Simulation summary

TiN (100), bare, reaction Mo(CO)6 → MoC6O6* (in which its C bonds to the surface's N), 1.16 nm² periodic slab model | optB88-vdW//r2SCAN+rVV10 (remark: r2SCAN+rVV10 missed its lab check on barriers) | activation barrier (from the adsorbed state): 0.74 eV | transition-state energy (relative to the separated reactants): -0.59 eV
clean Mo(110), triisobutylaluminium adsorbed on a full inhibitor layer of (dimethylamino)trimethylsilane (bound by SiMe3(NMe2) → SiC5H14N* + ½ H2; 2.0 per nm²), less one molecule per cell,, 1.54 nm² supercell, gas pressure 10 Pa | transition-state theory on rev-vdW-DF2//r2SCAN+rVV10 (remark: not checked against measurements; with estimated vibrations) | log10 of the equilibrium fractional coverage by the intact molecule, ignoring reactions (250 °C): 0.0
HfO2 (amorphous, bare surface), reaction Ru(EtCp)2 → Ru(EtCp)* + EtCp* (Ru(EtCp)2 = bis(ethylcyclopentadienyl)ruthenium), 1.19 nm² supercell, gas pressure 10 Pa | transition-state theory on HSE06-D3(BJ)//r2SCAN+rVV10 (remark: r2SCAN+rVV10 missed its lab check on sticking probabilities; a lower path may exist; crowded by its periodic images; one patch of a glass that a learned potential made; the product can fall back, so it assumes a further step that takes 1 s) | log10 of the net rate per site in s⁻¹, ignoring competing reactions (150 °C): -16.4 | log10 of the net rate per site in s⁻¹, ignoring competing reactions (250 °C): -10.8 | log10 of the net rate per site in s⁻¹, ignoring competing reactions (350 °C): -7.7 | log10 of the net rate per site in s⁻¹, ignoring competing reactions (450 °C): -7.0
clean Cu(111), HfCl4 adsorbed on a full inhibitor layer of 1-hexene (bound by BuCHCH2 → C6H11* + ½ H2; 2.7 per nm²), 1.48 nm² periodic slab model | rev-vdW-DF2//r2SCAN+rVV10 (remark: not checked against measurements) | molecular adsorption energy (negative if bound): -0.52 eV
amorphous SiO2 with 4.1 OH per nm², (cyclopentadienyl)tris(dimethylamido)hafnium adsorbed on a full inhibitor layer of octylphosphonic acid (bound by OctPO3H2 + OH* → PC8H18O3* + H2O; 4.1 per nm²), less one molecule per cell,, 1.45 nm² cell | ωB97M-V//r2SCAN+rVV10 (remark: not checked against measurements; one patch of a glass that a learned potential made; the reference layer relaxed to a lower form; the slab has a lower form) | molecular adsorption energy (negative if bound): -1.01 eV
bare W(110), HfCl4 adsorbed on a full inhibitor layer of butylsilane (bound by SiH3(nBu) → SiC4H11* + ½ H2; 4.7 per nm²), less one molecule per cell,, 1.48 nm² cell, gas at 10 Pa | transition-state theory on rev-vdW-DF2//r2SCAN+rVV10 (remark: not checked against measurements; the reference layer relaxed to a lower form; with estimated vibrations) | log10 of the equilibrium fractional coverage by the intact molecule, ignoring reactions (250 °C): -8.0
clean Ru(0001), reaction [C8H17S]* + Hf(NMe2)4 → NMe2* + [C8H17S]Hf(NMe2)3 (Hf(NMe2)4 = tetrakis(dimethylamido)hafnium) at a full inhibitor layer of 1-octanethiol (bound by OctSH → C8H17S* + ½ H2; 5.7 per nm²), 1.57 nm² periodic slab model | r2SCAN+rVV10 (remark: not checked against measurements; an inhibitor lifts off the surface, over an unknown barrier; from a constrained structure, not a true saddle) | transition-state energy (relative to the separated reactants): 7.58 eV | activation barrier (from the adsorbed state): 8.08 eV
amorphous Si3N4 with 4.3 NH2 and 4.3 NH per nm², carrying the product of N-H* + Ru(acac)2(CO)2 → N-Ru(acac)(CO)2* + Hacac, H2 adsorbed, 2.33 nm² supercell, gas pressure 10 Pa | transition-state theory on HSE06-D3(BJ)//r2SCAN+rVV10 (remark: not checked against measurements; one patch of a glass that a learned potential made; the precursor's own reaction is doubtful; the slab has a lower form) | log10 of the equilibrium fractional coverage by the intact molecule, ignoring reactions (250 °C): -6.9